Simulation summary

r2SCAN run on Si (Fd-3m), interstitial C at the Frank partial of interstitial type, Burgers vector 1/3⟨111⟩, line along ⟨110⟩, fault plane (111), core structure: 5/7 ring, with every atom fourfold, one defect per 15.4 Å of line (remark: not checked against measurements) finished: charge transition level ε(+1/0) in the bulk, relative to the VBM = 0.12 eV, charge transition level ε(0/-1) in the bulk, relative to the VBM = 0.69 eV
rev-vdW-DF2//r2SCAN+rVV10 run on amorphous Al2O3 with 7.2 OH per 100 Å² of surface, inhibitor layer of FC6H4NH2 (bound by FC6H4NH2 + OH* → C6H5NF* + H2O), 1.11 nm² cell (remark: r2SCAN+rVV10 missed its lab check on layers' densities and losses; one patch of a glass that a learned potential made; the full layer is unfavourable at 200 °C and 100 Pa; the slab has a lower form) finished: reaction energy per newly adsorbed molecule as the surface density rises from 2.7 to 3.6 molecules/nm² = 0.38 eV, reaction energy per newly adsorbed molecule as the surface density rises from 3.6 to 4.5 molecules/nm² = 0.59 eV
rev-vdW-DF2//PBE0-D3(BJ) run on gas-phase reaction AlBr2I → AlBr2 + I (remark: not checked against measurements) finished: ΔH_298K of reaction = 305.7 kJ mol⁻¹
RPBE run on an O vacancy near the interface of SiO2 on Si(001), 0.0 Å into the Si from interface 1, total charge 0, reaction: Si-Si + HF → Si-F + H-Si (remark: one path at one site in one model; an end point may not be fully relaxed; more than one step, with one saddle converged; the path dips below its start; the reactants have a lower arrangement; not checked against measurements) finished: barrier for the forward reaction = 1.48 eV
r2SCAN ΔSCF run on amorphous indium zinc oxide with an atomic In:Zn ratio of 2:1, In atom (neighbours O at 2.12, 2.13, 2.19, 2.31 and 2.59 Å; H at 1.82 Å; nearest metal In at 3.19 Å; 1.82 Å from the defect) at an O vacancy holding two H (charge 0; as two H on metals; the missing O was bonded to 4 In; nearest metals In at 2.1 Å, In at 2.2 Å, In at 2.7 Å, In at 3.0 Å and In at 3.5 Å) (remark: not checked against measurements; a learned potential made the glass; the structure isn't a minimum in HSE06) finished: In 3d binding energy relative to the average for indium in the defect-free film = 0.14 eV
PBEsol + a Boltzmann-Landauer line model run on polycrystalline hcp Ru interconnect line with a 1 nm nonconducting liner, trench twice as deep as wide, 295 K, diffuse walls, grain length a third of the conductor's width (remark: not checked against measurements; some of the line model's inputs missed their lab checks; the grain boundaries' resistance may not be converged) finished: R_line per unit length at trench CD = 12 nm = 1350 Ω/μm
r2SCAN-D4//ωB97X-D3(BJ) run on gas-phase dissociative ionization e⁻ + ZnMe(NMe2) → Zn(NMe2)⁺ + CH3 + 2 e⁻ (remark: not checked against measurements) finished: thermodynamic energy threshold E_thr at 0 K = 10.17 eV
scalar-relativistic CCSD(T) run on an isolated pair of neutral Sc and Re atoms, lowest electronic state found, spin-unrestricted (remark: unlike r2SCAN's) finished: twice the total spin projection (2S_z) at 2 Å = 0.00
scalar-relativistic r2SCAN run on an isolated pair of neutral Mn and Zr atoms, lowest electronic state found, spin-unrestricted finished: ⟨S²⟩(R = 1.2 Å) = 0.75, ⟨S²⟩(R = 1.3 Å) = 0.75, ⟨S²⟩(R = 1.4 Å) = 0.75, ⟨S²⟩(R = 1.5 Å) = 0.75, ⟨S²⟩(R = 1.6 Å) = 0.76, ⟨S²⟩(R = 1.8 Å) = 1.65
PW6B95-D3(BJ)//ωB97X-D3(BJ) run on gas-phase conversion of BBr3 to BBr2I via protonolysis by HI with release of HBr finished: 298 K reaction enthalpy = 14.9 kJ mol⁻¹
HISS run on wurtzite gallium(III) nitride, Os_Ga defect, net spin 1 μB at charge +2 and 0 μB at charge +1 (remark: from an extrapolated curve; such barriers missed their lab check, and real ones can be far lower) finished: classical barrier to hole trapping by the defect in charge state +1, from configuration-coordinate curves = 0.21 eV
HSE06 run on α-quartz silicon dioxide, F_O-F_O pair, charge +1, spin 1/2, about C1 symmetry, nucleus: F with 1 Si at 1.59 Å, part of the defect, 2.68 Å from the atom with the most spin (remark: this charge is never the stable one) finished: Voronoi spin population of the atom = 0.108 electrons, s-orbital spin population in the atom's PAW sphere = 0.005 electrons, PAW-sphere p spin population of the atom = 0.071 electrons